Computed values

| formula | symmetry | case | functional | remark | result |
|---|---|---|---|---|---|
| Cu2HgBrCl2I | P1 | ε_biax = -0.8% in the (001) plane | GFN1-xTB (tight binding) | - | strain energy Es 0.354 meV atom⁻¹; mean in-plane normal stress in the tension-positive convention -0.216 GPa |
| IrSnTe4 | C2/m | +3% uniaxial strain along [001] | PET-OMAD-S (machine-learned potential) | - | strain energy Es 4.201 meV atom⁻¹; uniaxial tensile stress (negative in compression) 1.782 GPa |
| ordered Rb2Se0.5Te0.5 | R-3m | ε_biax = -1.2% in the (11-20) plane | PBEsol | - | strain energy Es 0.943 meV atom⁻¹; mean in-plane normal stress in the tension-positive convention -0.278 GPa |
| Be2ZnHgS4 | P-42m | ε_biax = -0.5% in the (001) plane | LDA | - | strain energy Es 0.345 meV atom⁻¹; mean in-plane normal stress in the tension-positive convention -0.535 GPa |
| AuGaTe2 | I-42d | +2.4% [110] uniaxial strain | HSE06 | - | strain energy Es 2.965 meV atom⁻¹; uniaxial tensile stress (negative in compression) 1.311 GPa |
| CuS (copper(II) sulphide) | P63mc | ε_biax = -2.4% in the (0001) plane | r2SCAN+D3(BJ)-ATM | doubtful | strain energy Es 7.822 meV atom⁻¹ |
| AgCNS | Pnnm | -1.5% biaxial strain in the (001) plane | PBEsol | - | strain energy Es 0.769 meV atom⁻¹; mean in-plane normal stress in the tension-positive convention -0.422 GPa |
| InGaB2N4 | Amm2 | +3.6% uniaxial strain along [010] | LDA | - | strain energy Es 11.35 meV atom⁻¹; uniaxial tensile stress (negative in compression) 11.19 GPa |
| Hg3Zn5S5Se3 | P3m1 | ε_biax = -1.2% in the (0001) plane | Stillinger-Weber (force field) | - | strain energy Es 2.315 meV atom⁻¹; mean in-plane normal stress in the tension-positive convention -1.349 GPa |
| Si3C | P-3m1 | +3% uniaxial strain along [11-20] | CHGNet 0.3.0 (machine-learned potential) | doubtful: it relaxed to a cell whose proportions differ from the given one's by over 8% | strain energy Es 4.520 meV atom⁻¹; uniaxial tensile stress (negative in compression) 3.871 GPa |
| Ga5P4Sb | Imm2 | +1% biaxial strain in the (100) plane, other dimensions held | PET-MAD-S 1.6 (machine-learned potential) | - | strain energy Es 2.390 meV atom⁻¹; mean in-plane normal stress in the tension-positive convention 1.708 GPa |
| Sc2Co3Ga | R-3m | -0.5% [1-100] uniaxial strain | PET-OMat-S (machine-learned potential) | - | strain energy Es 0.163 meV atom⁻¹; uniaxial tensile stress (negative in compression) -0.711 GPa |
| NbSbP2O10 | P4mm | ε_biax = +0.8% in the (001) plane | r2SCAN | - | strain energy Es 1.848 meV atom⁻¹; mean in-plane normal stress in the tension-positive convention 3.148 GPa |
| InAl3P3Sb | Pmm2 | ε_biax = -1.5% in the (001) plane | PBEsol | - | strain energy Es 3.688 meV atom⁻¹; mean in-plane normal stress in the tension-positive convention -1.624 GPa |
| BiSbSTeSe | Cm | +2% biaxial strain in the (100) plane, other dimensions held | vdW-DF | - | strain energy Es 5.651 meV atom⁻¹; mean in-plane normal stress in the tension-positive convention 1.268 GPa |
| ScPt2Zn | I4/mmm | -1.5% [100] uniaxial strain | MACE-MPA-0 (machine-learned potential) | - | strain energy Es 1.371 meV atom⁻¹; uniaxial tensile stress (negative in compression) -1.800 GPa |
| PtS (platinous sulfide) | P42/mmc | ε_biax = -0.8% in the (110) plane | SCAN+rVV10 | - | strain energy Es 1.149 meV atom⁻¹; mean in-plane normal stress in the tension-positive convention -1.288 GPa |
| ZrS2Br2 | C2/m | ε_biax = +1% in the (001) plane | BEEF-vdW | - | strain energy Es 1.160 meV atom⁻¹; mean in-plane normal stress in the tension-positive convention 0.698 GPa |
| ordered Hg0.75Zn0.25Se | R3m | ε_biax = +2% in the (11-20) plane | SG4 | - | strain energy Es 5.243 meV atom⁻¹; mean in-plane normal stress in the tension-positive convention 1.592 GPa |
| HgZnSeS | Cc | +2.4% [010] uniaxial strain | MACE-MPA-0 (machine-learned potential) | - | strain energy Es 2.286 meV atom⁻¹; uniaxial tensile stress (negative in compression) 1.224 GPa |
| wurtzite-derived Mg2PN3 | - | +0.5% [001] uniaxial strain | r2SCAN+D3(BJ) | - | strain energy Es 0.128 meV atom⁻¹; uniaxial tensile stress (negative in compression) 0.771 GPa |
| InGa2AlAs4 | Pmm2 | (001) in-plane biaxial strain of +1.6%, no out-of-plane cell relaxation | PET-OMAD-S (machine-learned potential) | - | strain energy Es 5.066 meV atom⁻¹; mean in-plane normal stress in the tension-positive convention 2.032 GPa |
| AgLi2LaP2 | P-3m1 | -3% [0001] uniaxial strain | PBEsol | - | strain energy Es 6.244 meV atom⁻¹; uniaxial tensile stress (negative in compression) -3.847 GPa |
| ZrFe4Au | F-43m | ε_biax = -0.5% in the (001) plane | MACE-MPA-0 (machine-learned potential) | - | strain energy Es 0.604 meV atom⁻¹; mean in-plane normal stress in the tension-positive convention -1.374 GPa |